Cu3Ag in I4/mmm by PET-MAD-S 1.6 (machine-learned potential) => lowest optical phonon at the zone centre (negative if imaginary) 118.8 cm⁻¹
γ-TiCu, +3% biaxial strain in (110), no Poisson relaxation by DFT-HSE06 (remark: without LO-TO splitting) => highest zone-center phonon 294 cm⁻¹
tetragonal TaZnGaMg in I-4m2, no. 119 by DFT-PBEsol => elastic Debye temperature 325.7 K
rhombohedral Na2LaTlI6 in R3, no. 146, at 2 gigapascals by DFT-r2SCAN => lowest optical phonon at the zone centre (negative if imaginary) 26.22 cm⁻¹, mean electronic relative permittivity 4.109, long-wavelength refractive index (mean over directions) 2.027, birefringence (extraordinary less ordinary index) -0.011
rhombohedral ordered Ga0.75Al0.25P in R3m, no. 160, -2.4% [0001] uniaxial strain by GFN1-xTB (tight binding) => volume 21.9 Å³ per atom
tetragonal BaLa2Cu in P4mm, no. 99 by r2SCAN+SOC => formation energy 0.03 eV per atom
tetragonal lithium potassium tungstate (KLiWO4) in I-4, no. 82 by DFT-PBEsol => shear modulus (Hill average) 12.63 GPa, Young's modulus (Hill average) 31.27 GPa, elastic constant C11 51.82 GPa, elastic constant C12 12.21 GPa, elastic constant C13 12.79 GPa
RuPt in Pmma by optB88-vdW => volume 14.8 Å³ per atom
YGaAl2N4 in Pmm2, +1.2% uniaxial strain along [010] by DFT-HSE06 => calculated smallest direct gap 3.647 eV, energy relative to the unstrained cell 0.735 meV/atom, uniaxial stress, positive in tension 1.569 GPa
Hg4SeTe3 in P-4m2 by DFT-PBEsol (remark: without LO-TO splitting) => highest zone-center phonon 148 cm⁻¹
trigonal BSeF in P3m1, no. 156 by HSE06+D3(BJ) (remark: doubtful) => electron effective mass 0.38 electron masses
cubic CsPd2H in Fd-3m, no. 227 by DFT-PBEsol => calculated smallest direct gap 1.112 eV